First-principles data

Calculations on Na₂FeSnS₄ (I4̄) with HSE06 yield a calculated band gap of 2.4 eV. When NaSn0.5Fe0.5S2 (alloy, trigonal, R-3m) is measured, the band gap is 1.5 eV (powder).

Calculations on BaGaBi₂ (C2/c) with r2SCAN+rVV10 yield a volume of 33 Å³/atom.